Relaxed structures from a DFT study of interstitial F in Bi3SbTe6 (R-3m)

They can include metastable forms and reference structures, such as a clean host or a free molecule. Learned potentials proposed many of the starting structures, and made any amorphous part.

A periodic cell (Bi18FSb6Te36, charge -1), relaxed in r2SCAN+rVV10 with forces of up to 0.13 eV/Å left:
61
Lattice="-4.3691 -2.5225 -10.4233 8.7383 5.045 -10.4233 0 -15.1351 0" pbc="T T T"
Sb 4.362 -7.497 -18.836
Bi 4.347 0.125 -18.665
F 4.357 2.508 -17.883
Te 4.373 -9.806 -17.063
Te 2.247 -6.3 -17.109
Te 4.358 -2.484 -17.061
Te 1.93 1.113 -17.004
Te 0.034 -5.058 -14.277
Te -0.011 -12.668 -14.152
Te 4.343 -12.626 -14.245
Te 6.507 -8.794 -14.232
Te 4.36 -5.117 -14.151
Te 2.132 -1.239 -14.155
Te 2.217 -8.8 -14.138
Te 6.594 -1.244 -14.143
Bi -2.201 -11.368 -12.452
Bi -0.013 -7.532 -12.456
Bi -2.179 -3.767 -12.522
Bi 2.162 -3.785 -12.452
Bi 6.577 -3.81 -12.459
Bi 6.572 3.794 -12.524
Bi 2.218 -11.355 -12.443
Sb 4.392 -7.578 -12.435
Sb 0.004 0.002 -12.427
Bi 4.384 0.034 -12.445
Te 2.241 -6.339 -10.454
Te -2.203 -13.914 -10.423
Te -0.013 -10.087 -10.421
Te 4.427 -10.102 -10.406
Te 6.59 -6.357 -10.414
Te -2.211 -6.248 -10.416
Te -0.045 -2.518 -10.418
Te 4.367 -2.533 -10.425
Te 2.144 1.235 -10.435
Te 6.571 1.316 -10.402
Sb 4.294 -12.654 -8.372
Bi -0.066 -12.643 -8.396
Bi 2.217 -8.859 -8.405
Bi -2.203 -8.767 -8.406
Sb 0.055 -5.083 -8.409
Bi 4.413 -5.087 -8.408
Bi 2.128 -1.304 -8.394
Bi 6.545 -1.218 -8.401
Bi -2.312 -1.335 -8.271
Bi 6.638 -8.907 -8.242
Te 2.18 -11.386 -6.673
Te -2.236 -11.322 -6.681
Te 0.039 -7.516 -6.689
Te 2.186 -3.846 -6.681
Te 4.338 0.018 -6.671
Te 4.392 -7.593 -6.634
Te -1.936 -3.917 -6.632
Te -0.044 -0.026 -6.634
Te 0.005 -10.056 -3.855
Te 2.255 -13.83 -3.794
Te 0.007 -2.588 -3.807
Te 2.118 -6.278 -3.727
Bi 0.017 -12.616 -2.099
Sb 0.001 -5.022 -2.01
Te 0.016 -15.123 -0.173
Te -0.003 -7.502 -0.027

A periodic cell (Bi18FSb6Te36, charge +1), relaxed in r2SCAN+rVV10 with forces of up to 0.12 eV/Å left:
61
Lattice="-4.3691 -2.5225 -10.4233 8.7383 5.045 -10.4233 0 -15.1351 0" pbc="T T T"
Sb 4.335 -7.546 -18.806
Bi 4.266 -0.005 -18.842
Te 2.072 -13.908 -17.104
Te 4.348 -9.998 -17.084
Te 2.235 -6.298 -17.082
Te 4.259 -2.467 -16.979
Te 4.934 2.217 -14.978
Te -0.017 -5.005 -14.251
Te 6.493 -8.791 -14.231
Te 4.351 -5.101 -14.179
Te 6.665 -1.328 -14.17
Te 2.094 -1.214 -14.192
Te 0.035 -12.635 -14.105
Te 2.22 -8.827 -14.128
F 3.78 -12.081 -13.064
Bi 4.476 0.035 -12.697
Bi 6.57 3.681 -12.68
Bi -2.237 -11.341 -12.461
Sb 4.418 -7.598 -12.534
Bi -0.033 -7.5 -12.51
Bi 2.181 -3.741 -12.49
Sb 0.014 -15.092 -12.408
Bi -2.149 -3.754 -12.423
Bi 6.564 -3.812 -12.406
Bi 1.945 -11.198 -12.14
Te 8.623 -10.131 -10.511
Te 4.352 -2.412 -10.504
Te 6.527 1.277 -10.465
Te -2.217 -13.873 -10.419
Te 2.152 -13.858 -10.407
Te 4.371 -10.058 -10.38
Te -2.212 -6.305 -10.43
Te 2.173 -6.282 -10.383
Te 6.555 -6.31 -10.395
Te -0.007 -2.519 -10.402
Te 8.711 -2.499 -10.406
Te -0.178 -9.999 -10.305
Sb 0.209 -5.155 -8.523
Bi -2.237 -16.366 -8.395
Bi -0.032 -12.608 -8.374
Sb 4.314 -12.596 -8.438
Bi 2.215 -8.874 -8.354
Bi 6.507 -8.819 -8.359
Bi 4.434 -5.032 -8.393
Bi 2.129 -1.237 -8.381
Bi 6.498 -1.215 -8.376
Bi -2.296 -8.768 -8.248
Te 2.237 -11.394 -6.652
Te 0.028 -7.492 -6.675
Te 2.152 -3.829 -6.714
Te 4.311 0.088 -6.679
Te -0.058 -15.142 -6.623
Te -2.275 -11.355 -6.625
Te 4.361 -7.53 -6.611
Te -2.154 -3.819 -6.642
Te -0.014 -10.082 -3.815
Te 2.12 -6.274 -3.756
Te 0.11 -2.59 -3.76
Te 2.248 -13.825 -3.742
Bi 0.03 -12.595 -2.064
Sb 0.043 -5.046 -1.97

A periodic cell (Bi18FSb6Te36, atomic moments summing to 0.6 μB), relaxed in r2SCAN+rVV10 with forces of up to 0.20 eV/Å left:
61
Lattice="-4.3691 -2.5225 -10.4233 8.7383 5.045 -10.4233 0 -15.1351 0" pbc="T T T"
Bi 4.304 0.005 -18.861
Sb 4.332 -7.542 -18.792
Te 2.098 -13.901 -17.119
Te 4.38 -9.998 -17.096
Te 2.217 -6.304 -17.102
Te 4.26 -2.461 -16.998
Te 4.853 2.262 -14.967
Te 0.002 -5.015 -14.27
Te 6.508 -8.787 -14.24
Te 4.362 -5.108 -14.187
Te 2.1 -1.195 -14.201
Te 0.054 -12.634 -14.097
Te 2.263 -8.871 -14.108
Te 6.634 -1.289 -14.145
Bi 6.51 3.675 -12.789
F 3.852 -12.312 -12.681
Bi 4.431 0.123 -12.699
Bi -2.232 -11.338 -12.483
Bi 0 -7.515 -12.52
Bi 2.193 -3.749 -12.511
Sb -0.003 -15.098 -12.402
Sb 4.366 -7.562 -12.436
Bi -2.151 -3.756 -12.438
Bi 6.546 -3.8 -12.417
Bi 1.969 -11.225 -12.095
Te 8.669 -10.115 -10.498
Te 2.218 -6.302 -10.476
Te 4.347 -2.417 -10.499
Te 6.541 1.289 -10.466
Te -2.205 -13.864 -10.429
Te 4.389 -10.036 -10.366
Te -2.187 -6.304 -10.439
Te 6.57 -6.306 -10.412
Te 0.007 -2.522 -10.426
Te 8.714 -2.493 -10.417
Te 2.124 -13.892 -10.349
Te -0.176 -9.997 -10.319
Bi -2.232 -16.392 -8.451
Sb 0.085 -5.106 -8.466
Bi -0.043 -12.627 -8.368
Sb 4.31 -12.594 -8.429
Bi 2.212 -8.836 -8.386
Bi 6.522 -8.809 -8.364
Bi 4.39 -5.022 -8.433
Bi 2.117 -1.249 -8.358
Bi 6.491 -1.207 -8.411
Bi -2.301 -8.766 -8.258
Te 2.24 -11.368 -6.668
Te 0.007 -7.483 -6.676
Te -2.088 -3.823 -6.684
Te 2.143 -3.846 -6.705
Te 4.324 0.092 -6.675
Te -0.056 -15.148 -6.615
Te -2.284 -11.347 -6.624
Te 4.366 -7.526 -6.632
Te -0.019 -10.074 -3.826
Te 2.117 -6.273 -3.765
Te 0.109 -2.594 -3.777
Te 2.26 -13.823 -3.746
Bi 0 -12.607 -2.081
Sb 0.024 -5.048 -1.973

A periodic cell (Bi18FSb6Te36, charge +1), relaxed in r2SCAN+rVV10 with forces of up to 0.22 eV/Å left:
61
Lattice="-4.3691 -2.5225 -10.4233 8.7383 5.045 -10.4233 0 -15.1351 0" pbc="T T T"
Sb 4.313 -7.569 -18.873
Bi 4.36 -0.079 -18.734
Te 2.126 -13.894 -17.102
Te 4.348 -9.977 -17.08
Te 2.219 -6.335 -17.103
Te 4.349 -2.535 -16.962
Te 4.344 -12.584 -14.251
Te 0.009 -5.033 -14.258
Te 0 -12.555 -14.228
Te 2.248 -8.733 -14.163
Te 2.113 -1.192 -14.221
Te 6.599 -1.207 -14.202
Te 6.475 -8.798 -14.13
Te 4.383 -5.063 -14.147
Sb 0.004 -15.038 -12.559
Bi 2.19 -11.292 -12.473
Bi -2.157 -3.825 -12.501
Bi 2.157 -3.753 -12.458
Bi 4.367 0.039 -12.496
Bi 6.495 3.748 -12.465
Bi -2.136 -11.267 -12.424
Bi 0.003 -7.502 -12.441
Sb 4.363 -7.51 -12.432
Bi 6.559 -3.721 -12.436
Te -2.23 -6.278 -10.484
Te -0.005 -2.322 -10.543
Te 6.555 1.267 -10.45
Te -2.191 -13.826 -10.439
Te 2.186 -13.836 -10.44
Te -0.001 -10.05 -10.39
Te 8.714 -10.099 -10.436
Te 2.149 -6.274 -10.411
Te 6.549 -6.29 -10.437
Te 4.381 -2.496 -10.432
Te -4.293 -10.013 -10.344
Te 4.299 -10.037 -10.349
Sb -0.063 -4.774 -8.699
Sb 4.384 2.495 -8.468
Bi -2.227 -16.325 -8.352
Bi -0.019 -12.647 -8.42
Bi 6.509 -8.811 -8.354
Bi 4.313 -5.051 -8.397
Bi 6.546 -1.276 -8.36
Bi 2.164 -1.215 -8.385
Bi -2.147 -8.905 -8.167
Bi 2.157 -8.916 -8.177
F -0.402 -6.567 -7.679
Te -2.299 -11.474 -6.666
Te 2.302 -11.478 -6.686
Te -2.117 -3.758 -6.743
Te 2.047 -3.825 -6.744
Te 4.37 0.076 -6.671
Te -0.015 -15.125 -6.611
Te 4.375 -7.537 -6.579
Te -0.018 -8.228 -5.922
Te 2.215 -13.833 -3.758
Te 0.025 -10.11 -3.822
Te -0.044 -2.567 -3.771
Te 2.148 -6.224 -3.749
Sb 0.009 -5 -2.049
Bi -0.005 -12.81 -1.911

A periodic cell (Bi18FSb6Te36, charge +1), relaxed in r2SCAN+rVV10 with forces of up to 0.19 eV/Å left:
61
Lattice="-4.3691 -2.5225 -10.4233 8.7383 5.045 -10.4233 0 -15.1351 0" pbc="T T T"
Sb 4.356 -7.547 -18.82
Bi 4.308 -0.003 -18.835
Te 2.115 -13.907 -17.102
Te 4.361 -9.999 -17.114
Te 2.251 -6.311 -17.084
Te 4.286 -2.466 -16.987
Te 4.957 2.188 -14.973
Te 0.015 -5.02 -14.262
Te 2.263 -8.868 -14.152
Te 6.524 -8.789 -14.235
Te 4.366 -5.109 -14.195
Te 6.696 -1.333 -14.166
Te 2.124 -1.201 -14.192
Te 0.003 -12.635 -14.111
F 3.43 -12.631 -13.163
Bi 4.509 0.047 -12.705
Bi 6.624 3.697 -12.662
Bi -2.236 -11.349 -12.476
Sb 4.437 -7.617 -12.535
Bi 0 -7.527 -12.522
Bi 2.211 -3.739 -12.502
Sb 0.031 -15.097 -12.409
Bi -2.114 -3.77 -12.444
Bi 6.573 -3.825 -12.424
Bi 1.947 -11.246 -12.169
Te 4.402 -10.107 -10.452
Te 4.37 -2.413 -10.506
Te 6.567 1.274 -10.457
Te 8.673 5.004 -10.514
Te -2.195 -13.866 -10.424
Te 2.15 -13.876 -10.356
Te -2.173 -6.315 -10.447
Te 2.195 -6.286 -10.398
Te 6.566 -6.32 -10.413
Te 0.015 -2.522 -10.413
Te 8.721 -2.497 -10.41
Te -0.151 -10.019 -10.333
Sb 0.235 -5.165 -8.524
Bi -2.2 -16.361 -8.399
Bi 0 -12.622 -8.375
Sb 4.34 -12.62 -8.432
Bi 2.237 -8.884 -8.385
Bi 6.534 -8.838 -8.388
Bi 4.455 -5.035 -8.403
Bi 2.148 -1.251 -8.378
Bi 6.522 -1.226 -8.378
Bi -2.281 -8.783 -8.267
Te 2.266 -11.393 -6.662
Te 0.064 -7.517 -6.699
Te 2.174 -3.852 -6.707
Te 4.335 0.082 -6.675
Te -0.032 -15.141 -6.613
Te -2.273 -11.362 -6.636
Te 4.386 -7.545 -6.641
Te -2.101 -3.793 -6.642
Te -0.004 -10.095 -3.829
Te 2.142 -6.283 -3.768
Te 0.129 -2.596 -3.781
Te 2.276 1.306 -3.744
Bi 0.054 -12.597 -2.066
Sb 0.076 -5.054 -1.979

A periodic cell (Bi18FSb6Te36, atomic moments summing to 0.6 μB), relaxed in r2SCAN+rVV10 with forces of up to 0.28 eV/Å left:
61
Lattice="-4.3691 -2.5225 -10.4233 8.7383 5.045 -10.4233 0 -15.1351 0" pbc="T T T"
Sb 4.339 -7.544 -18.78
Bi 4.312 0.028 -18.805
Te 2.077 -13.887 -17.084
Te 4.346 -10.017 -17.095
Te 2.254 -6.288 -17.083
Te 4.349 -2.494 -17.026
Te 4.342 -12.589 -14.262
Te 0.007 -12.662 -14.165
Te 0.004 -5.026 -14.238
Te 2.126 -1.212 -14.195
Te 6.613 -1.233 -14.173
Te 2.315 -8.735 -14.069
Te 4.374 -5.179 -14.083
F 5.908 -8.27 -12.788
Bi 6.606 -11.302 -12.66
Bi -2.188 -11.354 -12.488
Bi -0.019 -7.528 -12.462
Bi 6.585 -3.796 -12.477
Bi 2.183 -3.738 -12.495
Bi 4.384 0.036 -12.498
Sb 0.026 -15.094 -12.397
Bi 2.198 -11.321 -12.441
Bi -2.153 -3.79 -12.423
Sb 4.165 -7.413 -12.046
Te -2.253 -13.898 -10.495
Te 8.71 -10.063 -10.461
Te 4.415 -2.523 -10.466
Te 6.54 1.339 -10.478
Te -4.353 -10.091 -10.394
Te -0.018 -10.069 -10.423
Te 4.328 -10.082 -10.365
Te -2.217 -6.287 -10.4
Te -0.012 -2.51 -10.426
Te 2.196 1.268 -10.428
Te 1.996 -6.19 -10.268
Te 6.563 -6.245 -10.321
Bi -0.052 -12.619 -8.454
Bi 2.265 -1.313 -8.469
Bi -2.245 -16.388 -8.433
Sb 4.317 -12.597 -8.377
Bi 2.157 -8.804 -8.362
Bi 6.5 -8.804 -8.386
Bi 4.381 -5.059 -8.351
Bi 6.582 -1.221 -8.409
Bi -2.223 -8.809 -8.344
Sb -0.091 -4.997 -8.271
Te 2.194 -11.391 -6.683
Te 0.068 -0.033 -6.686
Te 4.381 0.058 -6.694
Te -2.223 -11.363 -6.65
Te 4.358 -7.555 -6.589
Te -0.037 -7.465 -6.612
Te 2.114 -3.778 -6.65
Te -2.234 -3.744 -6.616
Te -1.665 -14.194 -4.446
Te 0.02 -10.079 -3.877
Te 2.122 -6.257 -3.746
Te 0.014 -2.651 -3.712
Te 2.337 1.291 -3.75
Bi -0.013 -12.704 -2.317
Sb 0 -5.056 -1.951

A periodic cell (Bi18FSb6Te36, atomic moments summing to 0.6 μB), relaxed in r2SCAN+rVV10 with forces of up to 0.12 eV/Å left:
61
Lattice="-4.3691 -2.5225 -10.4233 8.7383 5.045 -10.4233 0 -15.1351 0" pbc="T T T"
Sb 4.377 -7.555 -18.834
Bi 4.392 -0.045 -18.765
Te 4.38 -9.978 -17.111
Te 2.263 -6.356 -17.088
Te 2.095 -13.88 -17.035
Te 4.408 -2.548 -17.015
Te 3.847 -12.88 -14.936
Te -0.116 -12.689 -14.192
Te 2.225 -8.799 -14.197
Te 0.045 -5.065 -14.239
Te 4.382 -5.129 -14.18
Te 2.08 -1.337 -14.179
Te 6.624 -1.212 -14.208
Te 6.504 -8.871 -14.139
F 5.428 2.333 -12.941
Bi 2.189 -11.426 -12.694
Bi 4.317 0.079 -12.716
Sb 4.391 -7.599 -12.451
Bi -2.093 -3.782 -12.491
Bi 6.565 -3.76 -12.482
Bi -2.218 -11.341 -12.441
Bi 0.02 -7.567 -12.449
Bi 2.21 -3.824 -12.436
Sb 0.024 -0.001 -12.395
Bi 6.822 3.894 -12.159
Te 0.058 -10.13 -10.476
Te 4.381 -10.123 -10.454
Te 4.389 -2.425 -10.483
Te 2.199 1.26 -10.48
Te -2.171 -13.88 -10.428
Te -2.179 -6.296 -10.401
Te 2.198 -6.328 -10.417
Te 6.555 -6.3 -10.442
Te 0.027 -2.513 -10.403
Te 8.731 -2.5 -10.422
Te -4.207 -2.449 -10.312
Te 6.623 1.259 -10.282
Sb 4.306 2.449 -8.501
Bi 0.015 -12.627 -8.39
Bi -2.165 -8.843 -8.411
Bi 2.21 -8.839 -8.39
Bi 6.541 -8.792 -8.421
Sb 0.019 -5.043 -8.377
Bi 4.38 -5.017 -8.414
Bi 2.192 -1.261 -8.398
Bi -2.084 -1.216 -8.256
Bi 6.578 -1.244 -8.35
Te -2.219 -11.398 -6.686
Te 2.255 -11.392 -6.699
Te 0.036 -7.515 -6.685
Te 4.377 -7.539 -6.651
Te 2.16 -3.797 -6.67
Te 4.375 0.078 -6.689
Te -2.05 -3.8 -6.622
Te 0.086 0.04 -6.549
Te -0.002 -10.077 -3.825
Te 2.12 -6.26 -3.742
Te 0.035 -2.543 -3.7
Te 2.266 1.305 -3.747
Bi 0.034 -12.575 -2.062
Sb 0.018 -5.014 -2.017

A periodic cell (Bi18FSb6Te36, charge -1), relaxed in r2SCAN+rVV10 with forces of up to 0.14 eV/Å left:
61
Lattice="-4.3691 -2.5225 -10.4233 8.7383 5.045 -10.4233 0 -15.1351 0" pbc="T T T"
Sb 4.34 -7.579 -18.819
Bi 4.443 -0.009 -18.837
Te 4.373 -10.04 -17.116
Te 2.227 -6.319 -17.107
Te 4.424 -2.517 -17.059
Te 2.21 1.224 -17.112
Te 0.037 -4.974 -14.264
Te 4.444 2.529 -14.272
Te 0.045 -12.655 -14.23
Te 2.304 -8.754 -14.223
Te 6.52 -8.787 -14.158
Te 4.392 -5.078 -14.151
Te 2.156 -1.208 -14.16
Te 6.627 -1.2 -14.146
Sb 0.047 -15.092 -12.453
Bi -2.123 -11.305 -12.523
Bi 2.216 -11.301 -12.526
Bi 0.063 -7.554 -12.514
Bi -2.128 -3.779 -12.464
Bi 6.637 -3.759 -12.454
Bi 4.393 0.061 -12.458
Bi 6.56 -11.329 -12.45
Sb 4.411 -7.535 -12.429
Bi 2.207 -3.785 -12.448
Te 0.046 -10.064 -10.661
Te 0.033 -2.444 -10.457
Te -4.341 -17.636 -10.435
Te -2.142 -13.8 -10.421
Te 2.194 -13.792 -10.426
Te -4.283 -10.07 -10.416
Te 4.356 -10.07 -10.42
Te -2.11 -6.325 -10.414
Te 2.2 -6.315 -10.421
Te 6.553 -6.304 -10.446
Te 4.401 -2.5 -10.426
Te 6.626 1.259 -10.446
Bi -2.162 -16.34 -8.421
Bi 6.542 -8.851 -8.412
Sb 0.038 -4.96 -8.422
Bi 4.343 -5.042 -8.405
Bi 6.613 -1.266 -8.406
Bi 2.204 -1.181 -8.426
Sb 4.447 2.509 -8.422
Bi -0.001 -12.485 -8.264
Bi -2.065 -8.861 -8.254
Bi 2.104 -8.873 -8.213
F 0.008 -10.043 -7.651
Te 0.018 -15.081 -6.653
Te -2.078 -3.76 -6.698
Te 2.168 -3.721 -6.693
Te 4.431 0.08 -6.696
Te -2.395 -11.471 -6.597
Te 2.445 -11.468 -6.613
Te 4.381 -7.563 -6.633
Te 0.029 -7.253 -6.615
Te 0.002 -10.077 -3.867
Te 2.17 -6.226 -3.802
Te 0.029 -2.569 -3.74
Te 2.269 1.298 -3.734
Bi 0.047 -12.547 -2.049
Sb 0.057 -5.018 -2.024

A periodic cell (Bi18FSb6Te36, charge -1), relaxed in r2SCAN+rVV10:
61
Lattice="-4.3691 -2.5225 -10.4233 8.7383 5.045 -10.4233 0 -15.1351 0" pbc="T T T"
Sb 4.378 -7.597 -18.842
Bi 4.332 -0.053 -18.818
Te 4.326 -10.022 -17.089
Te 2.272 -6.338 -17.096
Te 2.116 1.221 -17.085
Te 4.408 -2.544 -17.028
Te 4.415 2.55 -14.257
Te 0.013 -12.662 -14.205
Te 2.253 -8.753 -14.178
Te 0.003 -5.069 -14.183
Te 2.145 -1.228 -14.208
Te 6.653 -1.24 -14.175
Te 6.481 -8.782 -14.132
Te 4.365 -5.106 -14.139
Bi 2.225 -11.38 -12.49
Bi -2.154 -3.748 -12.457
Sb 0.062 0.036 -12.467
Bi 4.361 0.049 -12.492
Bi -2.165 -11.364 -12.442
Bi 6.562 -11.343 -12.419
Bi 0.021 -7.589 -12.433
Sb 4.366 -7.579 -12.403
Bi 2.189 -3.763 -12.443
Bi 6.544 -3.756 -12.431
Te 2.162 1.249 -10.668
Te -2.132 -13.884 -10.385
Te -4.335 -10.111 -10.419
Te 0.038 -10.143 -10.383
Te 4.352 -10.117 -10.402
Te -2.183 -6.303 -10.41
Te 2.184 -6.268 -10.416
Te 6.555 -6.308 -10.407
Te 0.017 -2.478 -10.388
Te 4.341 -2.463 -10.383
Te 6.519 1.264 -10.403
Te 8.727 5.039 -10.413
Bi -2.158 -8.833 -8.399
Bi 2.192 -8.777 -8.373
Bi 6.491 -8.835 -8.393
Sb -0.022 -5.024 -8.419
Bi 4.377 -5.016 -8.398
Bi 6.604 -1.282 -8.374
Bi -2.229 -1.286 -8.33
Bi 0.054 -12.687 -8.186
Bi 2.147 -1.178 -8.188
Sb 4.23 2.442 -8.119
F 2.167 1.252 -7.705
Te -2.237 -11.388 -6.676
Te 0.018 -7.48 -6.675
Te -2.15 -3.854 -6.67
Te 2.123 -3.81 -6.675
Te 4.373 -7.519 -6.61
Te 2.217 -11.174 -6.52
Te -0.189 -0.109 -6.453
Te 4.54 -0.059 -6.521
Te -0.02 -10.074 -3.762
Te 2.199 1.269 -3.806
Te 2.131 -6.283 -3.711
Te 0 -2.609 -3.707
Bi 0.048 -12.601 -2.031
Sb -0.01 -5.041 -1.978

A periodic cell (Bi18FSb6Te36, charge +1), relaxed in r2SCAN+rVV10 with forces of up to 0.21 eV/Å left:
61
Lattice="-4.3691 -2.5225 -10.4233 8.7383 5.045 -10.4233 0 -15.1351 0" pbc="T T T"
Sb 4.385 -7.527 -18.884
Bi 4.316 0.079 -18.593
Te 2.033 -13.894 -17.078
Te 4.34 -9.919 -17.108
Te 2.278 -6.332 -17.083
Te 4.361 -2.523 -16.96
Te 5.997 1.598 -16.363
Te 0.03 -5.03 -14.252
Te 4.365 -12.602 -14.242
Te 2.246 -8.8 -14.172
Te 6.612 -8.849 -14.227
Te 4.434 -5.137 -14.221
Te 2.192 -1.227 -14.16
Te 6.653 -1.247 -14.178
Te 0.003 -12.665 -14.143
Sb 4.48 -7.6 -12.558
Bi -2.224 -11.365 -12.459
Bi 0.005 -7.502 -12.475
Bi 2.223 -3.8 -12.471
Bi 6.614 -3.799 -12.484
Bi -2.111 -3.788 -12.445
Sb 0.07 -0.01 -12.443
Bi 4.442 -0.022 -12.434
Bi 6.655 3.788 -12.427
Bi 2.028 -11.243 -12.337
Te 2.377 -6.384 -10.532
Te 0.059 -2.536 -10.46
Te -4.342 -10.077 -10.442
Te 0 -10.094 -10.428
Te 4.407 -10.101 -10.424
Te -2.168 -6.315 -10.441
Te 6.612 -6.318 -10.437
Te -4.334 -2.534 -10.393
Te 4.416 -2.524 -10.424
Te 2.215 1.263 -10.444
Te -2.157 -13.959 -10.346
Te 6.656 1.296 -10.345
Sb 0.254 -5.157 -8.707
Bi 0.006 -12.652 -8.35
Bi 6.527 -8.809 -8.417
Bi 4.439 -5.068 -8.381
Bi 2.183 -1.282 -8.401
Bi 6.553 -1.252 -8.354
Sb 4.35 2.499 -8.446
Bi 2.229 -8.857 -8.345
Bi -2.232 -8.764 -8.311
Bi -2.263 -16.374 -8.182
F -1.319 -4.141 -7.741
Te 2.132 -3.856 -6.751
Te -2.211 -11.369 -6.674
Te 2.279 -11.401 -6.659
Te 0.041 -7.447 -6.728
Te 4.38 0.062 -6.673
Te 4.387 -7.566 -6.603
Te 0.042 -0.013 -6.586
Te 0.036 -10.107 -3.831
Te 2.145 -6.302 -3.746
Te 0.059 -2.587 -3.746
Te 2.315 1.282 -3.749
Bi 0.075 -12.624 -2.054
Sb 0.062 -5.04 -2.03

A periodic cell (Bi18FSb6Te36, charge +1), relaxed in r2SCAN+rVV10 with forces of up to 0.10 eV/Å left:
61
Lattice="-4.3691 -2.5225 -10.4233 8.7383 5.045 -10.4233 0 -15.1351 0" pbc="T T T"
Sb 4.346 -7.561 -18.832
Bi 4.444 -0.003 -18.817
Te 2.222 -13.781 -17.076
Te 4.357 -10.02 -17.107
Te 2.231 -6.35 -17.088
Te 4.521 -2.559 -17.055
Te -0.047 -5.117 -14.294
Te 2.079 -1.237 -14.263
Te -0.048 -12.682 -14.173
Te 2.235 -8.844 -14.19
Te 6.485 -8.821 -14.206
Te 4.355 -5.185 -14.19
Te 6.613 -1.24 -14.178
Te 4.392 2.503 -14.238
Bi -2.257 -3.849 -12.607
Bi -2.22 -11.353 -12.482
Bi 2.192 -11.405 -12.491
Bi -0.012 -7.602 -12.51
Sb 4.371 -7.609 -12.465
Bi 2.166 -3.869 -12.495
Bi 6.54 -3.802 -12.499
Bi 6.559 3.781 -12.493
Sb -0.088 -15.12 -12.43
Bi 4.545 0.074 -12.351
Te 0.023 -10.134 -10.463
Te -2.214 -6.343 -10.468
Te 2.172 -6.338 -10.453
Te -0.143 -2.618 -10.545
Te 4.317 -2.562 -10.534
Te 2.159 1.195 -10.481
Te 6.564 1.235 -10.459
Te -2.2 -13.884 -10.438
Te 4.37 -10.218 -10.355
Te 6.535 -6.293 -10.447
Te 8.647 -2.501 -10.373
Te 8.72 5.021 -10.447
Bi 1.945 -1.43 -8.698
Bi -2.222 -16.389 -8.392
Bi 0.022 -12.671 -8.408
Bi -2.146 -8.885 -8.449
Bi 2.202 -8.857 -8.41
Bi 6.542 -8.777 -8.435
Sb -0.017 -5.13 -8.412
Bi 4.342 -5.056 -8.417
Bi 6.622 -1.215 -8.185
Sb 4.476 2.585 -8.154
F 3.904 -0.738 -7.803
Te 2.074 -3.842 -6.754
Te -2.219 -11.416 -6.702
Te 2.249 -11.385 -6.652
Te 0.005 -7.548 -6.692
Te -2.135 -3.839 -6.685
Te 0.023 -0.058 -6.674
Te 4.359 -7.559 -6.642
Te 4.915 0.334 -5.981
Te 2.147 -13.858 -3.776
Te -0.017 -10.107 -3.831
Te 2.108 -6.306 -3.791
Te -0.068 -2.652 -3.833
Bi -0.034 -12.61 -2.063
Sb 0.022 -5.069 -2.035

A periodic cell (Bi18FSb6Te36, atomic moments summing to 0.6 μB), relaxed in r2SCAN+rVV10 with forces of up to 0.32 eV/Å left:
61
Lattice="-4.3691 -2.5225 -10.4233 8.7383 5.045 -10.4233 0 -15.1351 0" pbc="T T T"
Sb 4.379 -7.542 -18.862
Bi 4.388 -0.033 -18.781
Te 4.377 -9.977 -17.132
Te 2.27 -6.348 -17.107
Te 2.098 -13.871 -17.04
Te 4.411 -2.541 -17.036
Te 3.862 -12.859 -14.91
Te 0.065 -5.054 -14.252
Te -0.103 -12.68 -14.207
Te 6.503 -8.871 -14.15
Te 2.23 -8.793 -14.212
Te 4.387 -5.123 -14.194
Te 2.099 -1.328 -14.185
Te 6.633 -1.221 -14.232
F 5.798 2.12 -13.295
Bi 2.19 -11.412 -12.685
Bi 4.355 0.089 -12.735
Bi -2.212 -11.331 -12.46
Bi 0.02 -7.559 -12.466
Sb 4.398 -7.595 -12.473
Bi -2.063 -3.769 -12.502
Bi 6.574 -3.754 -12.494
Bi 2.226 -3.816 -12.443
Sb 0.032 0.01 -12.413
Bi 6.817 3.852 -12.196
Te -2.172 -13.878 -10.453
Te 0.059 -10.122 -10.489
Te 4.379 -10.128 -10.473
Te 6.558 -6.299 -10.457
Te 4.398 -2.424 -10.489
Te 2.207 1.265 -10.483
Te -2.175 -6.287 -10.417
Te 2.195 -6.321 -10.423
Te -4.239 -2.457 -10.357
Te 0.046 -2.494 -10.402
Te 6.601 1.268 -10.318
Sb 4.303 2.46 -8.492
Bi 0.012 -12.626 -8.416
Bi -2.163 -8.835 -8.425
Bi 2.207 -8.832 -8.399
Bi 6.537 -8.787 -8.424
Sb 0.02 -5.031 -8.399
Bi 4.376 -5.013 -8.433
Bi 2.203 -1.254 -8.404
Bi 6.578 -1.247 -8.362
Bi -2.091 -1.217 -8.278
Te -2.22 -11.393 -6.703
Te 2.244 -11.388 -6.71
Te 0.033 -7.501 -6.696
Te 4.373 -7.531 -6.657
Te 2.164 -3.792 -6.683
Te 4.385 0.084 -6.69
Te -2.063 -3.795 -6.639
Te 0.077 0.041 -6.574
Te 2.272 -13.821 -3.761
Te 0.003 -10.069 -3.841
Te 2.121 -6.247 -3.762
Te 0.107 -2.507 -3.716
Bi 0.03 -12.57 -2.084
Sb 0.023 -4.977 -2.053
Te -0.003 -7.534 -0.016
